DFT results

Crystal & Symmetry & System & Functional & Remark & Result \\
\hline
RhAl & Pm-3m & free-standing 0.57 nm diameter [110] nanowire, 8 atoms per repeat, as Al4Rh4 & PBEsol on rescaled r2SCAN geometries & not checked against measurements & E − E_bulk per atom at 0 K 1.639 eV/atom; (E − E_bulk)/A at 0 K (A the nominal surface area) 2.82 J/m^2 \\
Nb (niobium) & Im3̄m & freestanding 1.16-nm-thick (100)-oriented thin film, 7-layer slab & r²SCAN & not checked against measurements & E − E_bulk per atom at 0 K 0.483 eV/atom; (E − E_bulk)/A at 0 K (A the nominal surface area) 2.46 J/m^2 \\
Cu (copper) & Fm3̄m & isolated [111] nanowire with a diameter of 0.48 nm, made, 10 atoms per unit cell & RPBE on rescaled r2SCAN geometries & not checked against measurements; partly reconstructed from the ideal cut & E − E_bulk per atom at 0 K 0.839 eV/atom; (E − E_bulk)/A at 0 K (A the nominal surface area) 1.35 J/m^2 \\
RuAl (ruthenium aluminide) & Pm3̄m & isolated [110] nanowire with a diameter of 0.57 nm, made, 8 atoms per unit cell, composition Al₄Ru₄ & PBEsol on rescaled r2SCAN geometries & not checked against measurements & E − E_bulk per atom at 0 K 1.698 eV/atom; (E − E_bulk)/A at 0 K (A the nominal surface area) 2.91 J/m^2 \\
NiSi (nickel monosilicide) & Pnma & isolated [010] nanowire with a diameter of 1.28 nm, made, 36 atoms per unit cell, composition Ni₁₈Si₁₈ & RPBE on rescaled r2SCAN geometries & not checked against measurements & E − E_bulk per atom at 0 K 0.426 eV/atom; (E − E_bulk)/A at 0 K (A the nominal surface area) 1.78 J/m^2 \\
NbP (niobium phosphide) & I4₁md & isolated [110] nanowire with a diameter of 0.78 nm, made, 14 atoms per unit cell, composition Nb₇P₇ & r²SCAN & not checked against measurements; magnetic here, unlike the bulk, perhaps spuriously & E − E_bulk per atom at 0 K 1.128 eV/atom; (E − E_bulk)/A at 0 K (A the nominal surface area) 2.18 J/m^2 \\
Ir & Fm-3m & free-standing 1.24 nm diameter [110] nanowire, 23 atoms per repeat & r²SCAN & not checked against measurements; magnetic here, unlike the bulk, perhaps spuriously & E − E_bulk per atom at 0 K 0.854 eV/atom; (E − E_bulk)/A at 0 K (A the nominal surface area) 2.97 J/m^2 \\
NiAl (nickel monoaluminide) & Pm3̄m & freestanding 3.04-nm-thick (110)-oriented thin film, 15-layer slab & PBEsol on rescaled r2SCAN geometries & not checked against measurements & E − E_bulk per atom at 0 K 0.087 eV/atom; (E − E_bulk)/A at 0 K (A the nominal surface area) 1.81 J/m^2 \\
RhSi & Pnma & free-standing 0.64 nm thick (001) film, 8 atomic layers, both faces Si-terminated and cut 0.93 Å above the next Rh layer & RPBE on rescaled r2SCAN geometries & not checked against measurements & E − E_bulk per atom at 0 K 0.504 eV/atom; (E − E_bulk)/A at 0 K (A the nominal surface area) 1.85 J/m^2 \\
NiSi₂ (nickel disilicide) & Fm3̄m & freestanding 2.87-nm-thick (100)-oriented thin film, 21 atomic layers, symmetric Si termination & RPBE on rescaled r2SCAN geometries & not checked against measurements & energy per atom relative to the bulk crystal at 0 K (excess atoms referenced to diamond-structure Si) 0.078 eV/atom; excess energy per unit nominal surface area at 0 K with diamond-structure silicon as the reference for surplus atoms 1.33 J/m^2 \\
Al & Fm-3m & free-standing 1.83 nm thick (110) film, 13 atomic layers & RPBE on rescaled r2SCAN geometries & not checked against measurements & E − E_bulk per atom at 0 K 0.101 eV/atom; (E − E_bulk)/A at 0 K (A the nominal surface area) 0.90 J/m^2 \\
RuSi (ruthenium monosilicide) & Pm3̄m & freestanding 0.42-nm-thick (111)-oriented thin film, 5 atomic layers, symmetric Si termination & RPBE on rescaled r2SCAN geometries & not checked against measurements & energy per atom relative to the bulk crystal at 0 K (excess atoms referenced to diamond-structure Si) 0.495 eV/atom; excess energy per unit nominal surface area at 0 K with diamond-structure silicon as the reference for surplus atoms 1.32 J/m^2 \\
Rh (rhodium) & Fm3̄m & freestanding 0.95-nm-thick (100)-oriented thin film, 5-layer slab & RPBE on rescaled r2SCAN geometries & not checked against measurements & E − E_bulk per atom at 0 K 0.393 eV/atom; (E − E_bulk)/A at 0 K (A the nominal surface area) 2.12 J/m^2 \\
Pt & Fm-3m & free-standing 2.94 nm thick (111) film, 13 atomic layers & r2SCAN on rescaled PBEsol geometries & not checked against measurements & E − E_bulk per atom at 0 K 0.109 eV/atom; (E − E_bulk)/A at 0 K (A the nominal surface area) 1.68 J/m^2 \\
WC (tungsten carbide) & P6̄m2 & freestanding 0.43-nm-thick (0001)-oriented thin film, 3 atomic layers, symmetric W termination & PBEsol on rescaled r2SCAN geometries & not checked against measurements & E − E_bulk per atom (0 K, μ of excess atoms set to that of metallic W) 1.085 eV/atom; nominal-area surface energy γ (0 K, excess atoms at the chemical potential of bulk W metal) 3.57 J/m^2 \\
W (tungsten) & Im3̄m & freestanding 1.83-nm-thick (111)-oriented thin film, 20-layer slab & PBEsol on rescaled r2SCAN geometries & not checked against measurements & E − E_bulk per atom at 0 K 0.418 eV/atom; (E − E_bulk)/A at 0 K (A the nominal surface area) 3.88 J/m^2 \\
Al₃Sc (scandium trialuminide) & Pm3̄m & isolated [111] nanowire with a diameter of 1.68 nm, made, 92 atoms per unit cell, composition Al₆₉Sc₂₃ & RPBE on rescaled r2SCAN geometries & not checked against measurements & E − E_bulk per atom at 0 K 0.356 eV/atom; (E − E_bulk)/A at 0 K (A the nominal surface area) 1.37 J/m^2 \\
CoAl (cobalt aluminide) & Pm3̄m & freestanding 1-nm-thick (110)-oriented thin film, 5-layer slab & RPBE on rescaled PBEsol geometries & not checked against measurements & E − E_bulk per atom at 0 K 0.289 eV/atom; (E − E_bulk)/A at 0 K (A the nominal surface area) 1.99 J/m^2 \\
Ru & P63/mmc & free-standing 0.7 nm thick (10-10) film, 6 atomic layers, both faces Ru-terminated and cut 0.78 Å above the next layer & RPBE on rescaled r2SCAN geometries & not checked against measurements & E − E_bulk per atom at 0 K 0.662 eV/atom; (E − E_bulk)/A at 0 K (A the nominal surface area) 2.70 J/m^2 \\
CuAl₂ (copper dialuminide) & I4/mcm & freestanding 2.26-nm-thick (110)-oriented thin film, 21-layer slab, Al-terminated on both sides, outermost Al–Al interlayer spacing 1.35 Å before relaxation & RPBE on rescaled r2SCAN geometries & not checked against measurements & E − E_bulk per atom (0 K, μ of excess atoms set to that of metallic Al) 0.080 eV/atom; nominal-area surface energy γ (0 K, excess atoms at the chemical potential of bulk Al metal) 0.97 J/m^2 \\
Au (gold) & Fm3̄m & freestanding 1.24-nm-thick (100)-oriented thin film, 6-layer slab & RPBE on rescaled r2SCAN geometries & not checked against measurements & E − E_bulk per atom at 0 K 0.120 eV/atom; (E − E_bulk)/A at 0 K (A the nominal surface area) 0.65 J/m^2 \\
Ta & Im-3m & free-standing 1.87 nm thick (110) film, 8 atomic layers & r²SCAN & not checked against measurements & E − E_bulk per atom at 0 K 0.307 eV/atom; (E − E_bulk)/A at 0 K (A the nominal surface area) 2.54 J/m^2 \\
Mo (molybdenum) & Im3̄m & freestanding 0.46-nm-thick (111)-oriented thin film, 5-layer slab & RPBE on rescaled r2SCAN geometries & not checked against measurements & E − E_bulk per atom at 0 K 1.209 eV/atom; (E − E_bulk)/A at 0 K (A the nominal surface area) 2.78 J/m^2 \\
MoSi2 & I4/mmm & free-standing 1.65 nm diameter [110] nanowire, 72 atoms per repeat, as Mo24Si48 & PBEsol on rescaled r2SCAN geometries & not checked against measurements & E − E_bulk per atom at 0 K 0.535 eV/atom; (E − E_bulk)/A at 0 K (A the nominal surface area) 2.65 J/m^2 \\
Ag (silver) & Fm3̄m & freestanding 1.85-nm-thick (100)-oriented thin film, 9-layer slab & PBEsol on rescaled r2SCAN geometries & not checked against measurements & E − E_bulk per atom at 0 K 0.126 eV/atom; (E − E_bulk)/A at 0 K (A the nominal surface area) 1.10 J/m^2 \\
PtSi & Pnma & free-standing 0.46 nm diameter [010] nanowire, 4 atoms per repeat, as Pt2Si2 & RPBE on rescaled r2SCAN geometries & not checked against measurements; the relaxation wasn't fully converged & E − E_bulk per atom at 0 K 1.053 eV/atom; (E − E_bulk)/A at 0 K (A the nominal surface area) 1.26 J/m^2 \\
WSi₂ (tungsten disilicide) & I4/mmm & freestanding 0.23-nm-thick (110)-oriented thin film, 1-atomic-layer slab & PBEsol on rescaled r2SCAN geometries & not checked against measurements & E − E_bulk per atom at 0 K 1.964 eV/atom; (E − E_bulk)/A at 0 K (A the nominal surface area) 2.67 J/m^2 \\
Ni2Si & Pnma & free-standing 0.48 nm diameter [001] nanowire, 12 atoms per repeat, as Ni8Si4 & RPBE on rescaled r2SCAN geometries & not checked against measurements & E − E_bulk per atom at 0 K 1.061 eV/atom; (E − E_bulk)/A at 0 K (A the nominal surface area) 1.85 J/m^2 \\
Al₃Ti (titanium trialuminide) & I4/mmm & isolated [100] nanowire with a diameter of 0.46 nm, made, D022 structure, 4 atoms per repeat, as Al3Ti & r²SCAN & not checked against measurements; magnetic here, unlike the bulk, perhaps spuriously & E − E_bulk per atom at 0 K 1.785 eV/atom; (E − E_bulk)/A at 0 K (A the nominal surface area) 2.09 J/m^2 \\
CoSi (cobalt monosilicide) & P2₁3 & isolated [110] nanowire with a diameter of 0.81 nm, made, 30 atoms per unit cell, composition Co₁₅Si₁₅ & PBEsol on rescaled r2SCAN geometries & not checked against measurements & E − E_bulk per atom at 0 K 0.902 eV/atom; (E − E_bulk)/A at 0 K (A the nominal surface area) 2.76 J/m^2 \\
PtAl & P213 & free-standing 0.61 nm diameter [110] nanowire, 14 atoms per repeat, as Al7Pt7 & RPBE on rescaled r2SCAN geometries & not checked against measurements; partly reconstructed from the ideal cut & E − E_bulk per atom at 0 K 0.907 eV/atom; (E − E_bulk)/A at 0 K (A the nominal surface area) 1.49 J/m^2 \\
CoSi₂ (cobalt disilicide) & Fm3̄m & freestanding 1.77-nm-thick (100)-oriented thin film, 13 atomic layers, symmetric Si termination & RPBE on rescaled r2SCAN geometries & not checked against measurements & energy per atom relative to the bulk crystal at 0 K (excess atoms referenced to diamond-structure Si) 0.146 eV/atom; excess energy per unit nominal surface area at 0 K with diamond-structure silicon as the reference for surplus atoms 1.62 J/m^2 \\